First-principles data

According to transition-state theory on optB88-vdW//r²SCAN+rVV10 (no better than guessing on published processes), the initial uptake of tricarbonyl(2,3-dimethylbutadiene)ruthenium after the inhibitor acetic acid (100 Pa; a layer with a one-molecule gap in each cell wherever it stays, which leaves SiOCH with none) on bare Ru(0001) vs. methylated a-SiO₂ as a SiOCH model (2.8 nm⁻² Si-CH₃, 1.4 nm⁻² OH) (precursor pressure of 10 Pa) (remark: r2SCAN+rVV10 missed its lab check on sticking probabilities; first steps on ideal surfaces, not a film's selectivity; one patch of a glass that a learned potential made; the slab may have a lower form; this approach missed its lab check on selectivity; uptake on Ru(0001) is rough; uptake on SiOCH may be too low) has a log10(R_Ru(0001)/R_SiOCH) for uptake at 150 °C of -15.2.